We ran r²SCAN+rVV10 on a pseudomorphic Au overlayer on Ti(0001) (2 ML film) (remark: the slab's magnetism may be an artefact) and found that its E<sub>vac</sub> − E<sub>F</sub> is 5.09 eV, its d<sub>min</sub> between first-ML atoms and substrate Ti is 2.76 Å, its abs(μ<sub>spin</sub>) per atom (Hirshfeld, top layer) is 0.00 μB and its d-band center (ε<sub>d</sub>) of the topmost layer relative to E<sub>F</sub> is -3.57 eV.
We ran TASK on r²SCAN+rVV10 geometries on ferroelectric t-BaTiO<sub>3</sub>(001) (P4mm) between (001)-oriented gold plates with no voltage across them (single-domain slab of 16 cation layers, bottom plane TiO<sub>2</sub>, top plane BaO, fcc Au constrained to the slab's in-plane lattice, abrupt contacts, initially downward polarization spontaneously reversed to upward) (remark: not checked against measurements; sensitive to the k-mesh; a band edge is near the Fermi level in r2SCAN+rVV10, so carriers may spill into the film) and found that its out-of-plane electric field E<sub>film</sub> (negative if opposed to the polarization P) is 0.6 MV/cm.
When a freestanding 1.73 nm thick membrane with (111) surface orientation, made of cubic NiAl (space group Pm-3m) (21 atomic layers, symmetric Al termination) is calculated with PBEsol on rescaled r²SCAN geometries (remark: not checked against measurements), the energy per atom relative to the bulk crystal at 0 K (excess atoms referenced to Al metal) is 0.141 eV/atom and the 0 K surface excess energy per nominal area with a metallic Al reservoir for off-stoichiometric atoms is 1.67 J/m2.
When the surface reaction CHCC(CH)CHC_ads → CHCCHC_ads + CHC_ads over Ru(10-15) is calculated with r²SCAN+rVV10//rev-vdW-DF2 (remark: the same calculation in rev-vdW-DF2 missed its lab check), the activation energy from the adsorbed reactant is 0.41 eV.